First-principles data

formula	symmetry	theory	result
SrV4O8	C2/m, No. 12	r²SCAN+U	bulk modulus 83 GPa
corundum-type Co4Nb2O9	-	r²SCAN+U shifted to the HSE06 gap	refractive index at 589 nm (across c) 2.33; refractive index at 589 nm (along c) 2.22
Hf4AlC2S	P-6m2, No. 187	DFT-r2SCAN	field gradient Vzz (S) 3.71 ×10²¹ V/m²; field gradient's asymmetry (S) 0.00; quadrupole coupling size (S) 6.23 MHz; highest NQR line (S) 3.11 MHz
Sr2IrPtSn4	Amm2, No. 38	DFT-r2SCAN	shear modulus 30.5 GPa; Young's modulus 79.0 GPa; Poisson ratio 0.30; density 8.68 g/cm³; hydrostatic bulk modulus 60.1 GPa; universal anisotropy index 1.1
BaSnBi2	Cmcm, No. 63	r²SCAN+rVV10	states at Fermi level with spin-orbit coupling 0.46 per eV per atom
Y3AgCd3Ga2	P-62m, No. 189	DFT-r2SCAN	field gradient Vzz (Ga) -6.55 ×10²¹ V/m²; field gradient's asymmetry (Ga) 0.00; quadrupole coupling size (Ga) 27.1 MHz; highest NQR line (Ga) 13.5 MHz
C11H10Cl2CuIN2S2	P-1	r²SCAN+rVV10	mean Bader charge (N) -1.32 e; mean Bader charge (H) 0.09 e; mean Bader charge (Cu) 0.55 e; mean Bader charge (C) 0.18 e; mean Bader charge (S) 0.10 e; mean Bader charge (I) -0.53 e
SrCu2AlSe4	I-42m, No. 121	DFT-r2SCAN	resistivity times mean free path along worst axis 54.5 ×10⁻¹⁶ Ω m²
Li2V2Se3S	P3m1, No. 156	DFT-r2SCAN	electron mass (in the ab plane) 1.5 m_e
SrZr(PO4)2	P-3m1, No. 164	DFT-r2SCAN	mean Bader charge (Sr) 1.72 e; mean Bader charge (Zr) 2.81 e; mean Bader charge (P) 3.90 e; mean Bader charge (O) -1.54 e
SrIr2Al3	Cmcm	DFT-r2SCAN	permittivity at 633 nm (ε1) -6.9; permittivity at 633 nm (ε2) 10
Mg4PtSn	C2/c, No. 15	DFT-r2SCAN	plasma frequency 3.68 eV; rms Fermi velocity 5.85 ×10⁵ m/s; resistivity times mean free path 23.2 ×10⁻¹⁶ Ω m²; lowest plasma frequency 3.23 eV; highest plasma frequency 4.12 eV; resistivity times mean free path along best axis 19.7 ×10⁻¹⁶ Ω m²
Ag5Sn3	Cmcm, No. 63	DFT-r2SCAN	permittivity at 633 nm (ε1) -18; permittivity at 633 nm (ε2) 22
CaCuGe	Pnma, No. 62	DFT-r2SCAN	permittivity at 633 nm (ε1) 11; permittivity at 633 nm (ε2) 15
CuNbO3	P-1, No. 2	DFT-r2SCAN	distance to the next valence band 0.16 eV
Ga2Ti5N3	R-3m, No. 166	DFT-r2SCAN	permittivity at 633 nm (ε1) -2.4; permittivity at 633 nm (ε2) 22